the (20-1) Sn4Pd2Sr3 surface [C2/m, no. 12] (top layer Pd, then Sr) was studied in r2SCAN, where its electron work function equals 3.62 eV. Si_Al in AlCuCl4 [P-42c, no. 112] was studied in HSE06, where its (−/+) CTL above the VBM equals 2.27 eV and its (−/+) CTL below the CBM equals 2.22 eV. Within r2SCAN, a configurationally random alloy of Ga0.25Co0.75Pt3 [Pm-3m, no. 221] is found to have a mean absolute spin magnetic moment within Co atomic spheres of 2.29 μB and a mean absolute spin magnetic moment within Pt atomic spheres of 0.23 μB. Within r2SCAN, the (110) A-site-ordered perovskite Mn4Cu3CaO12 surface (top layer 2 O, then O) is found to have an avg. surface energy γ_s of 1.41 J/m^2 and a mean tensile surface stress τ (in-plane average) of 1.2 N/m. the (010) RuMgO4 surface [P2/c, no. 13] (top layer 4 O, then 2 Ru) was studied in r2SCAN, where its directionally averaged tensile surface stress equals -0.6 N/m. Ca_La in La2O6S [C2/c, no. 15] was studied in r2SCAN with HSE06 band edges (remark: further charges may be stable), where its (+/2+) CTL above the VBM equals 0.96 eV, its (+/2+) CTL below the CBM equals 5.84 eV, its (−/+) CTL above the VBM equals 1.21 eV and its (−/+) CTL below the CBM equals 5.58 eV. H_i in SnHgCu2Se3S [Cm, no. 8] (in the growth environment that most promotes this defect) was studied in r2SCAN with HSE06 band edges, where its formation energy (charge +1, Fermi level at VBM) equals 0.87 eV and its formation energy (charge 0, Fermi level at VBM) equals 1.27 eV. Within r2SCAN+U, the (010) Ni3Fe4P6O24 surface [P-1, no. 2] (top layer a half-occupied layer of O, then a half-occupied layer of O and FeO, from the bulk band edges) is found to have an ionization energy of 7.60 eV.